{"formula": "oxygen vacancy with incorporated nitrogen near the interface between amorphous Al2O3 and the amorphous InGaZnO4 beneath it", "case": "at a depth of 6.4 Å in amorphous InGaZnO4 from interface 1", "xc": "HISS", "remark": "one site in one model; includes a wider rearrangement of the stack; its depth differs with its charge; not checked against measurements", "N binding energy at fixed charge state q = +1 (free-atom reference, positive = bound) [eV]": 3.71}
{"formula": "oxygen vacancy with incorporated nitrogen near the interface between amorphous SiO2 and the amorphous InGaZnO4 beneath it", "case": "at a depth of 1.6 Å in amorphous SiO2 from interface 1", "xc": "DFT (r2SCAN)", "remark": "one site in one model; a nearby site is lower; a lower state of another sort isn't counted; not checked against measurements", "N binding energy at fixed charge state q = +1 (free-atom reference, positive = bound) [eV]": 5.17}
{"formula": "oxygen vacancy with incorporated nitrogen near the interface between amorphous Al2O3 and the amorphous InGaZn4O7 beneath it", "case": "at a depth of 0.1 Å in amorphous Al2O3 from interface 1", "xc": "hybrid DFT (HSE06)", "remark": "one site in one model; not checked against measurements", "N binding energy at fixed charge state q = +1 (free-atom reference, positive = bound) [eV]": 4.39, "N binding energy at fixed charge state q = 0 (free-atom reference, positive = bound) [eV]": 4.81}
{"formula": "oxygen vacancy with incorporated nitrogen near the interface between amorphous Al2O3 and the amorphous In3GaZn2O8 beneath it", "case": "at a depth of 6.7 Å in amorphous In3GaZn2O8 from interface 2", "xc": "DFT (r2SCAN)", "remark": "one site in one model; the defect moves or rebonds away from this site; a lower structure may be missing; includes a wider rearrangement of the stack; an unsure charge correction; not checked against measurements", "detachment energy of nitrogen as a free atom when the Fermi level lies at the valence band edge of amorphous In3GaZn2O8 [eV]": 2.67, "energy required to remove the N atom to a free atom, with the Fermi level at midgap of amorphous In3GaZn2O8 [eV]": 1.49}
{"formula": "V_O–N complex near the a-Al2O3/bixbyite In2O3(001) interface", "case": "at a depth of 0.1 Å in amorphous Al2O3 from interface 1", "xc": "hybrid DFT (HSE06)", "remark": "one site in one model; includes a wider rearrangement of the stack; not checked against measurements", "N binding energy at fixed charge state q = +1 (free-atom reference, positive = bound) [eV]": 3.39, "N binding energy at fixed charge state q = 0 (free-atom reference, positive = bound) [eV]": 3.63}
{"formula": "oxygen vacancy with incorporated nitrogen near the interface between amorphous HfO2 and the amorphous InGaZn4O7 beneath it", "case": "at a depth of 0.2 Å in amorphous HfO2 from interface 1", "xc": "hybrid DFT (HSE06)", "remark": "one site in one model; the defect moves or rebonds away from this site; a lower structure may be missing; includes a wider rearrangement of the stack; not checked against measurements", "N binding energy at fixed charge state q = +2 (free-atom reference, positive = bound) [eV]": 0.69, "detachment energy of nitrogen as a free atom when the Fermi level lies at the valence band edge of amorphous InGaZn4O7 [eV]": 1.70, "energy required to remove the N atom to a free atom, with the Fermi level at midgap of amorphous InGaZn4O7 [eV]": 0.69}
{"formula": "oxygen vacancy with incorporated nitrogen near the interface between amorphous HfO2 and the amorphous In3GaZn2O8 beneath it", "case": "at a depth of 6.4 Å in amorphous In3GaZn2O8 from interface 1", "xc": "DFT (r2SCAN)", "remark": "one site in one model; includes a wider rearrangement of the stack; not checked against measurements", "N binding energy at fixed charge state q = +1 (free-atom reference, positive = bound) [eV]": 2.86}
{"formula": "oxygen vacancy with incorporated nitrogen near the interface between amorphous HfO2 and the amorphous InGa3Zn2O8 beneath it", "case": "at a depth of 2.0 Å in amorphous HfO2 from interface 1", "xc": "HISS", "remark": "one site in one model; includes a wider rearrangement of the stack; a lower structure may be missing; not checked against measurements", "N binding energy at fixed charge state q = +2 (free-atom reference, positive = bound) [eV]": 1.02, "detachment energy of nitrogen as a free atom when the Fermi level lies at the valence band edge of amorphous InGa3Zn2O8 [eV]": 8.52, "energy required to remove the N atom to a free atom, with the Fermi level at midgap of amorphous InGa3Zn2O8 [eV]": 4.71, "dissociation energy for release of a free N atom, E_F = E_CBM of a-InGa3Zn2O8 [eV]": 3.22}